First-principles data

1. Si0.5Ge0.5(100)-(2×1) slab with every dimer atom bonded to a single Cl, etch step (*Si)2(*SiCl)GeCl + Cl2(g) → (*Si)2GeCl2 + *SiCl2 (Cl2 breaking the Ge-Si dimer bond), bonded neighbors of one Ge in the initial state: Cl (2.16 Å), Si (2.40 Å), Si (2.41 Å), Si (2.46 Å), lateral cell area 1.22 nm²: transition-state theory on rev-vdW-DF2//r2SCAN+rVV10 (remark: r2SCAN+rVV10 missed its lab check on barriers; a lower path may exist; one random arrangement of the alloy) log10 of the rate per vacant site in s⁻¹ for barrier crossing from the gas phase, 1 Torr and 25 °C -11.5, log10 of the rate per vacant site in s⁻¹ for barrier crossing from the gas phase, 1 Torr and 250 °C -5.7, log10 of the rate per vacant site in s⁻¹ for barrier crossing from the gas phase, 1 Torr and 600 °C -2.5, common logarithm of the elementary-step rate constant in s⁻¹ at 25 °C, referenced to the adsorbed state -4.4, common logarithm of the elementary-step rate constant in s⁻¹ at 250 °C, referenced to the adsorbed state 2.3
2. gaseous Ir(MeCp)(CO)2, name: dicarbonyl(methylcyclopentadienyl)iridium: PBE0-D3(BJ)//ωB97X-D3(BJ) (remark: not checked against measurements) ionisation energy (vertical) 7.52 eV, adiabatic ionisation potential (AIP) 7.23 eV, EA_ad 0.23 eV, vertical electron detachment energy of the anion 1.27 eV
3. the reaction Al(EtCp)I2* → Al(EtCp)I* + I* on Al/Co-terminated CoAl(110): harmonic transition-state theory on r2SCAN+rVV10//rev-vdW-DF2 (remark: the same calculation in rev-vdW-DF2 missed its lab check on barriers; a bond is so stretched that an adsorbate may be little more than its pieces; the barrier may be far too high, as the path may not begin at the reactant's lowest pose; the slab's lower magnetic state isn't used) log10 of the forward rate constant in s⁻¹ at 200 °C 4.5, log10 of the forward rate constant in s⁻¹ at 300 °C 5.8, log10 of the forward rate constant in s⁻¹ at 400 °C 6.8
4. interstitial H in amorphous In-Ga-Zn-O with an In:Ga:Zn atomic ratio of 1:3:6, averaged over sites, Fermi level at EC, chemical potential from ½H2: HISS (remark: a learned potential made the glass; not checked against measurements) E_f (q = +1) -0.16 eV, DFE in charge state -1 (hydride only in charge state -1) 0.36 eV
5. amorphous In-Ga-Zn oxide (In:Ga:Zn = 1:2:1), Ga atom (bonded to 4 O; 3.41 Å from the defect) at an O vacancy (charge +2; the missing O was bonded to 3 Ga; nearest metals Ga at 2.5 Å, Ga at 2.7 Å, Ga at 3.3 Å, Zn at 3.3 Å and Zn at 3.4 Å): r²SCAN (remark: not checked against measurements; a learned potential made the glass; includes a lasting rearrangement of the glass; without the cell's charged background, about 0.2 eV higher per unit of positive charge; with the core hole its sign may differ) initial-state Ga 1s core-level shift (CLS) from the mean Ga binding energy in the defect-free film 0.07 eV, Ga 1s binding energy shift in the initial-state approximation, relative to the same atom without the defect 0.34 eV
6. low quartz (silica), defect pair of an O self-interstitial and Sn at the Si position (O_i–Sn_Si), q = +1, S = 1/2, approximately C1 symmetry: PBEsol on HSE06 geometries sum of O atomic spin populations 1.00 electrons, sum of Si atomic spin populations 0.00 electrons, sum of Sn atomic spin populations 0.00 electrons
7. initially bare GaAs(110), after adsorbing 13.3 Cl per nm², reaction Cl(g) → Cl(surface), 1.35 nm² cell: HSE06//r2SCAN+rVV10 (remark: r2SCAN+rVV10 missed its lab check on metals; a rebuilt layer, which a real surface needn't reach) mean reaction energy between zero coverage and this coverage -2.68 eV
8. the reaction Mo(C2H5)Cl4* → MoCl4* + C2H5* on Mo(110): harmonic transition-state theory on RPBE//rev-vdW-DF2 (remark: only an estimate, as no saddle converged; a reactant or product has no intact minimum) log10(k_rev/s⁻¹) at 300 °C, per site at unit coverages -3.5
9. NH2N adsorbed on Hf/N-terminated HfN(100): rev-vdW-DF2 (remark: this method missed its lab check) ΔEf [NH3(g)/H2(g) reference] 1.06 eV
10. baddeleyite (zirconia), Hg at the Zr position (Hg_Zr), charge state -2: r²SCAN (remark: such values missed their lab check) initial-state O 1s core-level binding energy shift relative to the pristine crystal for an atom 3.7 Å from the defect center -0.27 eV, initial-state O 1s core-level binding energy shift relative to the pristine crystal for an atom 4.6 Å from the defect center -0.50 eV
11. rupture of the Si–O bond of Si(OH)F2-OSiH3 (a molecular model of SiO2) by F⁻-assisted water attack in aqueous medium, associative pathway, 3 additional explicit waters, etchant concentration 1 mol/L: ωB97M-V/SMD//B3LYP-D4 (remark: this method missed its lab check) Δ‡G at 25 °C (greatest increase from the reactants or any preceding local minimum, counting those off the path) 61.1 kJ/mol, lg(k/s⁻¹) per bond from Eyring theory at 25 °C and c(etchant) = 1 mol/L 2.1, dilute-limit log k at 25 °C (k = second-order Eyring rate constant per bond in M⁻¹ s⁻¹) 5.6
12. V_O defect in amorphous In-Zn oxide, In/Zn = 1/3, 153-atom model no. 7: HISS + transition-state theory with r2SCAN prefactors (remark: a learned potential made the glass; not checked against measurements; corrected for the glass's own relaxation) log10 D (cm²/s) at 100 °C, q = +2 -20.9, log10 D (cm²/s) at 200 °C, q = +2 -16.7, log10 D (cm²/s) at 300 °C, q = +2 -14.0, log10 D (cm²/s) at 400 °C, q = +2 -12.1
13. monoanion [NbO(O2)(OH)2(H2O)2]⁻ in water solution, distorted pentagonal bipyramidal, singlet, ligand bound by 2 O; ligand, in any protonation state: peroxide: B3LYP-D4/C-PCM with no outer waters internuclear distance between the most positively charged H and the O bonded to it 0.972 Å, ZPE correction 215.0 kJ/mol, CN(Nb) 7
14. OSG network (SiCOH) of composition Si27C18O45H54 with 1.5 silicon atoms per CH3 group, reaction Si-CH3 + H2 → Si-H + CH4 of one molecule with one Si-CH3 bond, final state of the reaction at one representative bond, initial d(Si–C) = 1.83 Å, attacked Si bound to 3 O + 1 C, leaving C to 3 H + 1 Si, initial angles to the bond at C = 109°, 111°, 112°: r2SCAN+rVV10 (remark: the glass is a bond-switching model) Si···H separation of the attacked centre and the guest molecule's attacking atom 1.47 Å
15. SiH3N(CH3)2 on Si-terminated hexagonal MoSi2(10-11): optB88-vdW//rev-vdW-DF2 (remark: the same calculation in rev-vdW-DF2 missed its lab check on binding energies) harmonic Gibbs free energy of adsorption at 10 Pa and 200 °C 0.58 eV, harmonic Gibbs free energy of adsorption at 10 Pa and 300 °C 0.84 eV, harmonic Gibbs free energy of adsorption at 10 Pa and 400 °C 1.10 eV
16. one Cu atom on suspended single-layer 1H-WS2 with one O substituting for S on the upper side: r2SCAN+rVV10 (remark: not checked against measurements) permeation barrier through the sheet from the upper side, relative to the adsorption site where the atom lands 4.63 eV, penetration barrier from below, relative to the landing site 4.74 eV
17. clean Ru(0001), surface Ru atom (bonded to H and 9 Ru, and to C of the adsorbate; level with the adsorbate-free surface's top heavy atom) beside intact adsorbed CH2, areal coverage of 0.99 per square nanometer: r2SCAN+rVV10 r(Ru-H) 1.80 Å, d_min(Ru–Ru) 2.58 Å, longest Ru–Ru bond length 2.79 Å, bond length between surface Ru and adsorbate C 2.14 Å
18. amorphous In-Ga-Zn oxide (In:Ga:Zn = 3:1:2), O atom (neighbours Zn at 1.90 Å (which has 4 O), Zn at 1.92 Å (4 O), Zn at 1.93 Å (4 O), In at 2.25 Å (5 O); 2.66 Å from the defect) at interstitial H (charge -1; as H on metal; nearest metals In at 1.8 Å, Ga at 2.2 Å, Zn at 2.3 Å, In at 3.1 Å and In at 3.3 Å): LAK on r2SCAN geometries (remark: such values missed their lab check; a learned potential made the glass; usually not the lowest form at this charge) ¹⁷O quadrupolar coupling constant C_Q 1.43 MHz, asymmetry parameter of the nuclear quadrupole interaction 0.32
19. silyl-transfer reaction SiHCl3 + SiH2Cl2 → SiHCl2SiHCl2 + HCl in the gas phase: transition-state theory with Eckart tunneling on r2SCAN-D4//ωB97X-D3(BJ) (remark: not checked against measurements) log10 k_HPL at 100 °C (k in cm³/molecule/s) -47.3, log10 k_HPL at 200 °C (k in cm³/molecule/s) -40.4, log10 k_HPL at 300 °C (k in cm³/molecule/s) -35.8, log10 k_HPL at 400 °C (k in cm³/molecule/s) -32.5
20. monoclinic HfO2 (P21/c) alloyed with In and Nb at 3.12% and 3.12% of the metal sites, respectively, relaxed lattice parameters and positions (zero stress), one Hf30InNbO64 SQS, no configurational averaging: r²SCAN (remark: not checked against measurements) ⟨ε∞⟩ 4.60
21. diplatinum silicide (Pt2Si) [I4/mmm], 0.2 at% Si above stoichiometry: PBEsol + transition-state theory with r2SCAN vibrations (remark: the same calculation in r2SCAN missed its lab check on diffusion in compounds; a lower path may exist) Ea of the formula-unit net-transport diffusivity (not tracer) at 300 °C, ∥ c 2.33 eV, common logarithm of the c-axis net-transport diffusivity (not the tracer value) of whole formula units in cm²/s at 100 °C -32.7, common logarithm of the c-axis net-transport diffusivity (not the tracer value) of whole formula units in cm²/s at 300 °C -22.0, common logarithm of the c-axis net-transport diffusivity (not the tracer value) of whole formula units in cm²/s at 400 °C -19.0
22. substitutional F at the Zr site 4.6 Å below the Si-terminated ZrSi2(021) surface, axes c < a < b, F relaxes off the site: BEEF-vdW on rescaled rev-vdW-DF2 geometries (remark: the same calculation in rev-vdW-DF2 missed its lab check on pure metals) substitution energy of F for Zr (F referenced to gas-phase HF minus ½ H2, Zr to solid Zr) 4.69 eV
23. diniobium carbide (Nb2C) [P-3m1]: r2SCAN + Boltzmann transport with electron-phonon scattering (remark: this method missed its lab check on Hall coefficients for a constant mean free path; the lattice has imaginary phonons at 295 K in one or more functionals) ordinary RH at 295 K (H ∥ a, low-field limit, negative if electron-like) -37.4 ×10⁻¹⁰ m³/C, ordinary Hall coefficient R0 in the low-field limit (T = 295 K, H ∥ c, negative for electrons) -28.2 ×10⁻¹⁰ m³/C, direction-averaged ordinary low-field Hall coefficient RH at 295 K (negative for electrons) -34.3 ×10⁻¹⁰ m³/C, 295 K Hall mobility calculated from directional means (phonon scattering only) 150 cm²/(V s)
24. β-Si3N4(0001) with 6.0 NH2 and 6.0 NH per nm², Ti atom (bonded to 4 F, and to N of the surface) of intact adsorbed TiF4, coverage 0.67 per nm²: r2SCAN+rVV10 distance from Ti to its nearest bonded F neighbour 1.76 Å, length of the longest titanium–fluorine bond 1.83 Å, distance from adsorbate Ti to the bonded surface N atom 2.13 Å, z coordinate relative to the highest non-hydrogen atom of the slab without adsorbate 1.8 Å